{"compound": "TiAsTe", "space_group": "Immm", "method": "r2SCAN+rVV10", "density [g/cc]": 6.91, "energy relative to competing phases [meV atom⁻¹]": -11, "cohesive energy Ec [eV/atom]": 4.27, "total DOS at the Fermi energy [per eV per atom]": 0.11}
{"compound": "10^17 cm⁻³ Na-doped CdTe from growth at 700 °C and anion share 0.1", "method": "VASP (PBEsol)", "remark": "in holes, at the solubility limit", "base-10 logarithm of the doping limit per cm³": 8.775}
{"compound": "NdMg2Ni", "space_group": "Cmcm", "method": "r2SCAN", "remark": "4f levels left out", "computed band gap [eV]": 0.00}
{"compound": "SiMe3(N(CC(F)(F)F)CC(F)(F)F), 100 °C", "method": "B3LYP-D3(BJ)", "transition-state energy on oxide [eV]": 0.88, "ΔE_rxn on oxide [eV]": -0.76}
{"compound": "CdSeO4", "space_group": "I41/a", "method": "r2SCAN", "ΔHf [eV/atom]": -0.98, "expt.": "CdSeO4 (phase not stated): formation enthalpy = -151.3 kcal/mol, or -1.094 eV/atom (298 K)"}
{"compound": "H3CO–Si–O–Si(CH2)–NH2 dimers", "method": "PBE", "strain and steric energy [eV per dimer]": 1.04}
{"compound": "LiScBi", "space_group": "P63/mmc", "system": "(10-10) facet", "method": "RPBE", "RPBE-calculated nitrogen adsorption energy ΔE_N* [eV]": -2.63}
{"compound": "MgBe2N2", "space_group": "P-3m1", "method": "r2SCAN+rVV10", "magnetic moment per atom [μ_B/atom]": 0.00}